[DFT (r2SCAN)] Pt2HgTe3 in P-3m1, -1% biaxial strain in the (0001) plane: strain normal to the (0001) plane = 1.101 %
[DFT-PBEsol] Lu2Zn17 in R-3m, +0.8% biaxial strain in the (0001) plane: strain normal to the (0001) plane = -0.431 %